Mn3Al9Si (P63/mmc): calculated and measured properties

Lattice constant a: calculated: DFT (r2SCAN) 7.459 Å; DFT-PBE 7.476 Å | expt.: 7.5 Å (β, hexagonal)
Lattice constant c: calculated: DFT-PBE 7.648 Å; DFT (r2SCAN) 7.693 Å | expt.: 7.772 Å (β, hexagonal); 7.745 Å (β (hP26))